Computed values

[r2SCAN+rVV10] TlC2O2 (space group #12): static dielectric constant = 13.1
[r²SCAN] beta-sodium disulfide (space group #194): static dielectric constant = 7.0
[r2SCAN+rVV10] CsGeBrCl2 (space group #144): static dielectric constant = 11.3
[r2SCAN+rVV10] monoclinic GeAs (space group C2/m): static dielectric constant = 13.9
[r²SCAN] CsN3 (cesium azide) (space group #12): static dielectric constant = 6.5
[r²SCAN] ZnLiI6Br (space group #1): static dielectric constant = 9.2
[r²SCAN] Li2PbO3 (lithium metaplumbate) (space group #12): static dielectric constant = 38.8
[r²SCAN] ReAlBi2O8 (space group #6): static dielectric constant = 9.2
[r²SCAN] Ta2ScTbO8 (space group #3): static dielectric constant = 23.5
[r²SCAN] cubic barium zirconate: static dielectric constant = 54.3 [experiment: static permittivity = 43 (cubic perovskite)]
[HSE] Ta2O3F4 (space group #83): static dielectric constant = 11.1
[r²SCAN] Nd14Ti15O39S12 (space group C2): static dielectric constant = 84.8
[r²SCAN] Cs2PoS2 (space group #71): static dielectric constant = 48.0
[r²SCAN] TiThBa2O6 (space group #148): static dielectric constant = 48.2
[r²SCAN] Li2MgGeO4 (space group C2/m): static dielectric constant = 21.4
[r²SCAN] Zr2NaN3 (space group #8): static dielectric constant = 73.0
[r2SCAN+rVV10] Rb2CsI6Br (space group #12): static dielectric constant = 10.9
[r²SCAN] NaKS (space group #62): static dielectric constant = 7.7
[r2SCAN+rVV10] Zr(OH)2F2·5H2O (space group #2): static dielectric constant = 5.7
[r²SCAN] Ti2CeO6 (space group #162): static dielectric constant = 62.3
[r²SCAN] MgNaBO3 (space group #12): static dielectric constant = 8.0
[HSE06+D3] TaOCl2 (tantalum oxide dichloride) (space group #12): static dielectric constant = 23.8
[r²SCAN] Bi2TeS2 (space group #156): static dielectric constant = 59.9
[r2SCAN+rVV10] IrSi3P3 (space group #8): static dielectric constant = 15.5
[r2SCAN+rVV10] ScICl4 (space group C2/m): static dielectric constant = 10.7
[r2SCAN+rVV10] ZnSb2 (space group #33): static dielectric constant = 13.5
[r2SCAN+rVV10] NaBiSn2Te4 (space group R-3m): static dielectric constant = 76.7
[r2SCAN+rVV10] CsCu3S2 (space group P-3m1): static dielectric constant = 6.5
[HSE] Sc2S3 (scandium(III) sulfide) (space group #12): static dielectric constant = 18.6
[r2SCAN+rVV10] AsTeI (space group #62): static dielectric constant = 52.3
[r2SCAN+rVV10] SnS2O6F2 (space group #14): static dielectric constant = 11.3
[r²SCAN] Li4BH4Cl3 (space group #9): static dielectric constant = 5.4